Computed values

Within r2SCAN ΔSCF on r2SCAN+rVV10 geometries, a surface Ru atom (bonded to 9 Ru, and to O of the adsorbate; level with the adsorbate-free surface's top heavy atom) beside intact adsorbed tBuOH on adsorbate-free Ru(0001) (coverage 0.99 per nm²) (remark: its lab check passed, but had no case like this) is found to have a binding energy of the Ru 3d5/2 photoemission line (zero at the Fermi level, calibrated using one measured line) of 279.81 eV, a Ru 3d5/2 binding energy shift relative to the substrate peak of -0.18 eV, an initial-state contribution to the substrate-referenced ruthenium 3d5/2 binding-energy shift of -0.13 eV and a final-state term of ΔE_B(Ru 3d5/2) relative to the substrate peak of -0.05 eV. A N vacancy next to a P-for-N substitution in wurtzite gallium nitride [#186] (charge +1, C1 symmetry, local vibrational mode: the 2nd highest of 3, in a phonon gap) was studied in HSE06 at r2SCAN's lattice (remark: its lab check passed, but had no case like this), where its harmonic wavenumber ν̃ equals 476 1/cm. A P-for-Sb substitution in orthorhombic antimony trisulfide (on the 4c site with 6 S neighbours at a mean 2.84 Å) was studied in DFT-HSE06 (remark: a lower state may be missing; a charge may not be stable), where its trap level E_t − E_v (0/−2) equals 1.56 eV and its trap depth E_c − E_t (0/−2) equals 0.27 eV. Within DFT-r2SCAN, a freestanding 0.78 nm thick membrane with (10-10) surface orientation, made of Al3Cu2 [#164] (7 atomic layers, both faces Al-terminated) is found to have a relaxed interlayer spacing d_1,2 (layers numbered from the top) of 1.180 Å, a relaxed interlayer spacing d_2,3 (layers numbered from the top) of 1.237 Å and a relaxed interlayer spacing d_3,4 (layers numbered from the top) of 1.210 Å. An O atom (bonded to 2 Ga and 2 Zn at 1.88 to 2.28 Å) in amorphous 1:3:6 indium-gallium-zinc oxide (defect-free, quenched sample 6) was studied in HSE06 on r2SCAN geometries (remark: such values missed their lab check; a learned potential made the glass), where its ¹⁷O QCC (C_Q) equals -2.82 MHz. Within DFT-HSE06, a Bi-for-Al substitution in ordered Ga0.875Al0.125As [#216] (an ordered alloy) (remark: a further charge may be stable) is found to have a highest stable charge state of 2 e and a minimum stable charge state of 0.00 e. an In monomer on Cu(100) was studied in transition-state theory on PBEsol with r2SCAN+rVV10's prefactor (remark: the same calculation in r2SCAN+rVV10 missed its lab check on barriers), where its single-path hopping rate in the most favorable direction at 25 °C equals 4.1e+07 s⁻¹, its single-path hopping rate in the most favorable direction at 100 °C equals 3.7e+08 s⁻¹, its single-path hopping rate in the most favorable direction at 250 °C equals 4.4e+09 s⁻¹ and its single-path hopping rate in the most favorable direction at 400 °C equals 1.8e+10 s⁻¹. A Sc-for-Si substitution in alpha-quartz silica was studied in DFT-HSE06, where its Sc off-site displacement, q = +3 equals 2.22 Å. dissociation of adsorbed Al(CH3CH(CH2)CH3)2(EtCp) into Al(CH3CH(CH2)CH3)(EtCp) and CH3CH(CH2)CH3, both adsorbed, on Al/Ru-terminated RuAl(110) was studied in RPBE//rev-vdW-DF2 (remark: an adsorbate's ring lies on the surface, and has nearly left its metal), where its transition-state energy relative to the adsorbed reactant equals 0.14 eV. Within DFT-r2SCAN, an O atom (bonded to 2 In and 1 Ga; 3.57 Å from the defect) at interstitial H (charge -1; as a hydroxyl; nearest metals In at 2.5 Å, In at 2.5 Å, In at 2.8 Å, In at 3.0 Å and In at 3.3 Å) in amorphous ternary oxide containing indium and gallium in a mole ratio of 3 to 1 (remark: not checked against measurements; a learned potential made the glass; it may ionize in a larger cell; metals trap two of the electrons, and in HSE06 such forms are almost never as stable as charge +1; includes a lasting rearrangement of the glass; without the cell's charged background, about 0.2 eV higher per unit of positive charge; with the core hole its sign may differ) is found to have an initial-state O 1s core-level shift (CLS) from the mean O binding energy in the defect-free film of -0.72 eV and an initial-state ΔBE(O 1s) vs. the same atom without the defect of -0.27 eV. A recoiling S atom in MoS2 (2H polytype, bonded to 3 Mo, 150-atom cell at 0 K, at r2SCAN+rVV10's lattice, kicked along [-1 0.04 0.96 0.42], 4° from pointing at a bonded neighbour, on a line that passes 0.2 Å from the Mo atom 2.4 Å ahead) was studied in r2SCAN molecular dynamics (remark: not checked against measurements; from the kinematics of one head-on collision with a free atom), where its E_min of Xe ions to transfer E_d (any surviving defect) equals 37.6 eV and its knock-on threshold E_th (incident electron energy, any stable defect) equals 273 keV. A N vacancy next to a Be-for-B substitution in hexagonal boron nitride (at the measured lattice, charge -1, spin 1/2, about C2v symmetry, nucleus: N with 3 B at 1.44 to 1.45 Å, 4.09 Å from the atom with the most spin, mean of 2 alike) was studied in DFT-HSE06, where its ¹⁴N Fermi contact hyperfine constant equals 1.50 MHz, its nitrogen-14 anisotropic hyperfine parameter (A∥ − a)/2 equals 0.40 MHz, its C_Q(¹⁴N) equals -0.13 MHz, its asymmetry parameter of the electric-field-gradient (EFG) tensor equals 0.02, its Voronoi atomic spin population ρ equals 0.008 electrons and its PAW-sphere s spin population of the atom equals 0.001 electrons. an added V atom in a-TaB2 (relaxed from the largest voids, mean over sites) was studied in DFT-r2SCAN (remark: not checked against measurements; a learned potential made the glass), where its solution energy relative to bulk V equals -0.76 eV. The reaction O-SnMe(NMe2)2* + H2O → O-SnMe(NMe2)(OH)* + HNMe2 (co-reactant's ligand exchange; following O-H* + SnMe(NMe2)3 → O-SnMe(NMe2)2* + HNMe2; the grafted Sn is bonded to one O of the surface) on hydroxylated bixbyite In2O3(111) with 3.4 bridging OH/nm² (1.78 nm² cell) was studied in r2SCAN+rVV10 (remark: not checked against measurements), where its adsorption energy of the reactant before it reacts (negative values mean binding) equals -0.93 eV, its reaction energy after desorption of the gaseous product, relative to the separated reactants equals -0.37 eV, its E(adsorbed products) − E(separated reactants), before desorption equals -0.86 eV and its energy of desorption of the gaseous product equals 0.49 eV. An Ag-for-Si substitution in zincblende Si0.5Ge0.5 (an ordered alloy, charge 0, spin 1/2, about Cs symmetry, nucleus: Si with 4 Ge at 2.40 to 2.42 Å, 2.4 Å from the atom with the most spin, mean of 2 alike) was studied in DFT-HSE06 (remark: not the lowest state that a search found; not HSE06's ground state; may be spin-contaminated; sensitive to the k-mesh), where its Voronoi atomic spin population ρ equals -0.008 electrons, its PAW-sphere s spin population of the atom equals -0.002 electrons, its p-orbital spin population in the atom's PAW sphere equals -0.007 electrons and its atomic d spin population ρ_d (PAW sphere) equals 0.002 electrons. Within HSE06 ΔSCF on r2SCAN geometries, an In atom (neighbours O at 2.07, 2.13, 2.20 and 2.21 Å; H at 1.83 Å; nearest metal Ga at 2.94 Å; 1.83 Å from the defect) at interstitial H (charge -1; as H on metal; nearest metals In at 1.8 Å, In at 2.0 Å, Zn at 2.4 Å, Zn at 2.7 Å and In at 3.2 Å) in amorphous 2:1:2 indium-gallium-zinc oxide (remark: not checked against measurements; a learned potential made the glass; usually not the lowest form at this charge; without the cell's charged background, about 0.2 eV higher per unit of positive charge) is found to have an In 3d chemical shift in binding energy, referenced to the average of all In sites in the defect-free film of -0.01 eV. An O atom (neighbours Ga at 1.83 Å (which has 4 O), Ga at 1.88 Å (5 O), Ga at 1.91 Å (4 O); 3.2 Å from the defect) at an O vacancy (charge 0; the missing O was bonded to 2 Ga and 1 Zn; nearest metals Ga at 1.5 Å, Ga at 1.6 Å, Zn at 3.3 Å, Ga at 3.3 Å and Ga at 3.5 Å) in amorphous ternary oxide containing gallium and zinc in a mole ratio of 2 to 1 (1 eV broadening, energy scale calibrated to ZnO's measured peak) was studied in r2SCAN with half a core hole (remark: not checked against measurements; a learned potential made the glass), where its cross section at the 1st of 3 maxima in the O K-edge NEXAFS spectrum equals 0.90 Mb, its O K-edge absorption cross section at the 2nd of 3 peaks equals 1.06 Mb and its absolute height of the 3rd of 3 oxygen K-edge absorption peaks equals 1.12 Mb. An O atom (neighbours Zn at 2.01 Å (which has 4 O), Zn at 2.04 Å (5 O), In at 2.12 Å (5 O), In at 2.15 Å (5 O); 2.12 Å from the defect) at an O vacancy (charge +2; the missing O was bonded to 1 In, 1 Ga and 2 Zn; nearest metals Zn at 1.8 Å, In at 2.1 Å, Zn at 2.5 Å, Ga at 2.7 Å and Zn at 3.1 Å) in amorphous 2:1:3 indium-gallium-zinc oxide (1 eV broadening, energy scale calibrated to ZnO's measured peak) was studied in r2SCAN with a full core hole (remark: such values missed their lab check; a learned potential made the glass; includes a lasting rearrangement of the glass), where its rising-edge energy at 0.25 Mb in the O K-edge absorption spectrum equals 531.26 eV, its E_centroid (O K-edge XAS, 528–548 eV) equals 538.77 eV, its position of the 1st of 5 absorption peaks at the O K edge equals 532.4 eV, its photon energy of O K-edge absorption peak 2 of 5 equals 534.3 eV, its O K-edge absorption peak energy (3rd of 5 peaks) equals 538.3 eV and its energy of the 4th of 5 peaks in the oxygen K-edge X-ray absorption spectrum equals 543.5 eV. An ordered alloy formed by replacing 1 out of every 16 Ge atoms with O in germanium [#227] (neutral Ge15O cell of symmetry Imm2, in tension along [111], other stresses relaxed) was studied in RPBE (remark: the cell distorts with no load, and only one orientation of that was followed), where its true stress at 15% elongation equals 8.15 GPa, its true stress at 17.5% elongation equals 8.30 GPa and its true stress at 20% elongation equals 8.01 GPa. aqueous Si-O scission with H3PO4 as the etching species (SiF3-OSi(OH)3 cluster for SiO2) (no further explicit waters, etchant at 1 mol/L, associative path) was studied in B3LYP-D4/C-PCM (remark: this method missed its lab check), where its free energy rise between the two structures that determine the ωB97M-V barrier (25 °C) equals 46.6 kJ mol⁻¹. A Co-for-Ga substitution in indium gallium zinc oxide [#160] (ordered model, neutral, 2 unpaired electrons, 1e20 defects/cm³) was studied in PBEsol (partly with r2SCAN force constants) + T-matrix and Boltzmann transport (remark: the same calculation in r2SCAN missed its lab check; leaves out scattering by the defect's spin or reorientation; the real, disordered material conducts heat much less well), where its mean phonon relaxation rate due to defect scattering at 1 THz equals 0.033 ns⁻¹ and its mean phonon relaxation rate due to defect scattering at 1.5 THz equals 0.17 ns⁻¹. A La-for-Al substitution in α-alumina [#167] (net spin 2 μB at charge +2 and 1 μB at charge +1) was studied in DFT-r2SCAN (remark: one charge would lose its carrier to a band; such energies were too low in their lab check), where its vertical optical emission energy, conduction band to defect, charge +2 before capture equals 6.70 eV and its vertical photoionization energy for hole emission from charge state +2 equals 0.45 eV. Within DFT-r2SCAN, an O atom (bonded to 1 In, 1 Ga and 1 Zn; 2.35 Å from the defect) at an O vacancy holding one H (charge -1; as H on metal; the missing O was bonded to 1 In, 1 Ga and 1 Zn; nearest metals Ga at 1.5 Å, In at 1.8 Å, Zn at 2.3 Å, In at 3.4 Å and Ga at 3.6 Å) in amorphous In-Ga-Zn oxide (In:Ga:Zn = 1:4:1) (remark: not checked against measurements; a learned potential made the glass; metals trap two of the electrons, and in HSE06 such forms are almost never as stable as charge +1; without the cell's charged background, about 0.2 eV higher per unit of positive charge; with the core hole its sign may differ) is found to have an initial-state O 1s core-level shift (CLS) from the mean O binding energy in the defect-free film of -0.72 eV and an initial-state ΔBE(O 1s) vs. the same atom without the defect of 0.39 eV. Within rev-vdW-DF2, conversion of one WCl6(g) with 3 Al(CH3)3(g) to W(s), releasing 3 Al(CH3)Cl2(g) and 3 C2H6(g) (remark: this method missed its lab check, putting depositions too far uphill) is found to have a reaction energy from total electronic energies of -7.21 eV, a ΔG at 200 °C with each gas at 1 bar of -7.93 eV, a ΔG at 300 °C with each gas at 1 bar of -8.12 eV and a ΔG at 400 °C with each gas at 1 bar of -8.29 eV. Within DFT-r2SCAN, a Zn atom (bonded to 4 O; 3.18 Å from the defect) at interstitial H (charge -1; as H on metal; nearest metals In at 1.9 Å, In at 2.0 Å, Ga at 2.7 Å, In at 3.1 Å and Zn at 3.2 Å) in amorphous 2:3:1 indium-gallium-zinc oxide (remark: not checked against measurements; a learned potential made the glass; usually not the lowest form at this charge; includes a lasting rearrangement of the glass; without the cell's charged background, about 0.2 eV higher per unit of positive charge; with the core hole its sign may differ) is found to have an initial-state Zn 1s core-level shift (CLS) from the mean Zn binding energy in the defect-free film of 0.07 eV and an initial-state ΔBE(Zn 1s) vs. the same atom without the defect of 0.13 eV. a-TiO2(001) (a = anatase), initially bare, with 3.1 O per nm² each replaced by 2 Cl (1.28 nm² cell) was studied in HSE06//r2SCAN+rVV10 (remark: a rebuilt layer, which a real surface needn't reach; the starting surface has a lower form), where its energy of the highest occupied electronic state in the slab's upper half, with the vacuum level at zero equals -9.03 eV and its CBM of the slab's upper half vs. vacuum equals -5.34 eV. H2 on MeCp-covered Rh(211) (MeCp coverage 2.2 nm⁻²) (1.78 nm² cell) was studied in r2SCAN+rVV10//rev-vdW-DF2 (remark: the same calculation in rev-vdW-DF2 missed its lab check on clean surfaces; an adsorbed state may be short-lived; it may split as it lands; the slab's lower magnetic state isn't used; the clean surface's cell may differ in width), where its change in E_ads with respect to the pristine surface (positive = less strongly bound) equals 0.20 eV. Within ωB97M-V//ωB97X-D3(BJ), the gas-phase dissociation MnCp(CO)2(NH3) → Mn(CO)2(NH3) + Cp (remark: not checked against measurements; the double hybrid and the other functionals disagree; spin-contaminated) is found to have a bond dissociation energy (BDE) at 0 K of 3.88 eV. Within r2SCAN+rVV10//rev-vdW-DF2, the reaction Ir(EtCp)(chd)* → Ir(EtCp)* + chd* on Ir(211) precovered with 7.7 NH per nm² (1.82 nm² cell, chd: 1,3-cyclohexadiene) (remark: the same calculation in rev-vdW-DF2 missed its lab check on clean surfaces' barriers; the barrier may be too high, as the path starts above the reactants' lowest state; it binds differently on the clean surface; the clean surface's value is doubtful) is found to have a change in transition-state energy from the clean surface, with both energies relative to the gas of 3.41 eV. SiH3Cl on Si-terminated CoSi2(111) with 1.3 iPr-amd nm⁻² preadsorbed (1.49 nm² cell, iPr-amd: N,N'-diisopropylacetamidinate) was studied in r2SCAN+rVV10//rev-vdW-DF2 (remark: the same calculation in rev-vdW-DF2 missed its lab check on clean surfaces; the clean surface's cell may differ in width), where its change in E_ads with respect to the pristine surface (positive = less strongly bound) equals -0.10 eV. Within harmonic transition-state theory on optB88-vdW//rev-vdW-DF2, CH3OH* → CH3O* + H* on Mo(321) already carrying 2.7 × 10¹⁴ CH2CHCH2/cm² (1.11 nm² cell) (remark: the same calculation in rev-vdW-DF2 missed its lab check on clean surfaces' barriers) is found to have a base-10 logarithm of the forward reaction rate constant in s⁻¹ at 200 °C of 13.0, a base-10 logarithm of the forward reaction rate constant in s⁻¹ at 300 °C of 13.1 and a base-10 logarithm of the forward reaction rate constant in s⁻¹ at 400 °C of 13.1. interstitial indium near the interface between amorphous HfO2 and the underlying amorphous In3GaZn2O8 (0.5 Å into the amorphous HfO2 from interface 1, bonded to 5 O at charge +3, bonded to 5 O + 1 Zn at charge +1, Fermi level at the VBM of amorphous In3GaZn2O8, against tetragonal In) was studied in DFT-HSE06 (remark: one site in one model; includes a wider rearrangement of the stack; the defect moves or rebonds away from this site; a hybrid's energy for a metal is a doubtful reference; not checked against measurements), where its formation energy of the defect with charge q = +3 equals -4.74 eV and its formation energy of the defect with charge q = +2 equals -1.48 eV.